DFT results

formula & space group & system & method & remark & result & measured \\
\hline
Mg₅Y intermetallic & Cmmm & - & LAK & - & average DOS within approximately ±0.2 eV of the Fermi level 0.513 states/eV per atom & - \\
Y2CoFeCSi2 & Cm & - & DFT (r2SCAN) & - & average volume per atom 15.2 Å3/atom & - \\
lutetium trichloride & P6₃/m & - & DFT-PBEsol & - & calculated density 4.925 g/cm³; average nearest-neighbor distance ⟨dNN⟩ 2.640 Å; cell length a 7.755 Å; unit cell dimension c 3.642 Å; ⟨dNN⟩ (Lu site, 9-fold coordination) 2.822 Å & LuCl3 (C2/m): density 3.98 g/cm³ (given as specific gravity) \\
V2Cr2C3 & C2/m & - & optB88-vdW & - & computed bandgap energy 0.00 eV & - \\
Pt₂In intermetallic & P6₃/mmc & under biaxial strain of +1% in the (0001) plane & WC & - & average DOS within approximately ±0.2 eV of the Fermi level 0.350 states/eV per atom; E(ε) − E(0) 4.388 meV atom⁻¹; mean in-plane normal stress in the tension-positive convention 4.064 GPa & - \\
NaGaAsH & P6₃mc & - & SevenNet-l3i5 (machine-learned potential) & - & formation energy -0.33 eV/atom & - \\
orthorhombic beryllium silicon nitride & - & under biaxial strain of -1.5% in the (001) plane & DFT-PBEsol & - & effective mass of electrons 0.47 m₀ & - \\
Al₄PAsBiSb & Pm & - & hybrid DFT (HSE06) & - & computed bandgap energy 0.92 eV & - \\
La₂GaAl₂Sn intermetallic & P-6m2 & P-6m2-ordered, unlike-pair fraction 62% & PET-MAD-S 1.6 (machine-learned potential) & - & formation energy -0.70 eV/atom & - \\
CoAl6 & R-3m & no spin & DFT-PBEsol & - & average volume per atom 14.9 Å3/atom & - \\
TiNb & Pmm2 & - & hybrid DFT (HSE06) & doubtful: it relaxed to a cell whose proportions differ from the given one's by over 8% & average volume per atom 17.6 Å3/atom & - \\
IAtCl₂ & P-1 & at a pressure of 0.5 GPa & HSE06+D3 & - & longest I–neighbour distance in the first coordination sphere 2.539 Å; volume change -7.593 % & - \\
CePtIn₂ intermetallic & Cmcm & - & DFT-PBEsol & - & cell length a 4.567 Å; b 10.48 Å; unit cell dimension c 7.360 Å; calculated density 10.65 g/cm³; average nearest-neighbor distance ⟨dNN⟩ 2.832 Å & - \\
IrCo₂NiAl₄ intermetallic & R-3m & - & DFT (LDA) & - & formation energy -0.73 eV/atom & - \\
NbSn₂S₂Se₄ & P3m1 & - & BEEF-vdW & - & average DOS within approximately ±0.2 eV of the Fermi level 0.631 states/eV per atom & - \\
platinum tungsten selenide (PtWSe₄) & C2/m & - & SCAN+rVV10 & - & average DOS within approximately ±0.2 eV of the Fermi level 0.495 states/eV per atom & - \\
Au₃BrI₂ & Imm2 & - & DFT (LDA) & - & average volume per atom 29.8 Å3/atom & - \\
Ir₂NiCu₂Al₅ intermetallic & Cm & - & HSEsol & - & computed bandgap energy 0.00 eV & - \\
K2AgCl & Cmcm & +2.25% shear strain between [001] and [100] & DFT-PBEsol & - & E(ε) − E(0) 0.589 meV atom⁻¹; shear stress component 0.253 GPa & - \\
Co₂PtNi intermetallic & Amm2 & - & DFT (r2SCAN) & doubtful: the average over energy may be far from the value at the Fermi level itself, and can even change the other way & average DOS within approximately ±0.2 eV of the Fermi level 0.800 states/eV per atom; spin polarization around the Fermi energy -65.32 % & - \\
scandium zirconium nitride (Sc₈ZrN₆) & R-3 & - & MACE-MPA-0 (machine-learned potential) & without LO-TO splitting & highest Γ-point phonon frequency 492 cm^-1 & - \\
PdPtAu₇ intermetallic & P-31m & - & MS1 & - & average DOS within approximately ±0.4 eV of the Fermi level 0.417 states/eV per atom & - \\
Nb10Pb7 & P-31m & -0.8% biaxial strain in the (0001) plane & r2SCAN-L & - & average DOS within approximately ±0.4 eV of the Fermi level 0.653 states/eV per atom & - \\
MgCuZn4O6 & P3 & - & SevenNet-l3i5 (machine-learned potential) & - & average volume per atom 12.3 Å3/atom & - \\